{"formula": "non-crystalline InGaZnO₄", "case": "O atom (bonded to 1 In, 1 Ga and 2 Zn at 1.84 to 2.14 Å), defect-free, quenched sample 6", "xc": "LAK on r2SCAN geometries", "remark": "such values missed their lab check; a learned potential made the glass; the sign means little, as η is near 1", "¹⁷O NMR quadrupolar coupling parameter C_Q [MHz]": 2.22}